When a surface O atom (bonded to H and Si, and to Zr of the adsorbate; donating an H bond to O; level with the adsorbate-free surface's top heavy atom) beside the adsorbed product of the step O-SiMe3* + ZrCl4 → O-ZrCl3* + SiMe3Cl (earlier: SiMe3(NMe2) binds at O-H and loses NMe2 as HNMe2) on α-cristobalite SiO₂(101) surface with 4.9 single silanol groups per nm² (θ = 0.61 nm⁻²) is calculated with r2SCAN+rVV10 (remark: the product may have lower forms), the d(O–H) is 0.97 Å, the d(O–Si) is 1.67 Å, the d(O–Zr_ads) is 2.38 Å and the H···O distance of the donated hydrogen bond is 2.19 Å.